germania (GeO2) (Pa-3, no. 205), v(O)[0], periodic cell with 24 atoms | PBE | mean outward relaxation of the nearest neighbours around the defect: 0.003 Å | largest displacement of a host atom: 0.311 Å
NbSi4Ti (Amm2, no. 38), Nb(Ti)[0], periodic cell with 30 atoms | r²SCAN | mean outward relaxation of the nearest neighbours around the defect: 0.029 Å | largest displacement of a host atom: 0.043 Å
GeO4Si (Pmmm, no. 47), v(O)[0] (next to 1 Ge and 2 Si), periodic cell with 36 atoms | PBEsol | mean outward relaxation of the nearest neighbours around the defect: -0.181 Å | largest displacement of a host atom: 0.721 Å
AsB2N (P-4m2, no. 115), v(N)[0], periodic cell with 32 atoms | PBE | mean outward relaxation of the nearest neighbours around the defect: 0.428 Å | largest displacement of a host atom: 0.461 Å
Li2NbO6Ta (R3, no. 146), v(Ta)[0], periodic cell with 40 atoms | PBE | mean outward relaxation of the nearest neighbours around the defect: 0.331 Å | largest displacement of a host atom: 0.597 Å
selenium (Se) (P3121, no. 152), v(Se)[0], periodic cell with 27 atoms | PBE+D3(BJ) | mean outward relaxation of the nearest neighbours around the defect: -0.118 Å | largest displacement of a host atom: 0.154 Å
Al6NbTi (C2/m, no. 12), v(Al)[0] (next to 8 Al, 3 Nb and 1 Ti), periodic cell with 24 atoms | PBEsol | mean outward relaxation of the nearest neighbours around the defect: -0.046 Å | largest displacement of a host atom: 0.158 Å
InGa2Al2Sb5 (Cm), neutral Sb vacancy (next to 1 Ga and 3 In), 30-atom cell | PBEsol | mean outward relaxation of the nearest neighbours around the defect: -0.427 Å | largest displacement of a host atom: 0.641 Å